First-principles data

Crystal & Case & Theory & Remark & Minimum Mn–Ni separation [Å] & Minimum Mn–Si separation [Å] & Bader charge on the manganese solute [e] & Dilation normal to the GB plane relative to the clean GB [Å] & μ(Mn solute) [Bohr magnetons] \\
\hline
Mn-for-Si substitution at the (101) twin boundary of MnP-structure NiSi & 1.98 solute atoms/nm² & r2SCAN meta-GGA & a lower structure may exist & 2.45 & 2.75 & 0.85 & 0.05 & 3.94 \\